Sr2HfNbO6 (P4/mmm) / PBEsol / volume: 13.4 Å³ per atom
Ga2AlP2As (P3m1, No. 156) / MACE-MPA-0 (machine-learned potential) / volume: 21.7 Å³ per atom